(100)-oriented Be₂HgZn₃S₆ surface in C2, 5.6 Å thin film | DFT-HSE06 | theoretical minimum direct band gap 3.256 eV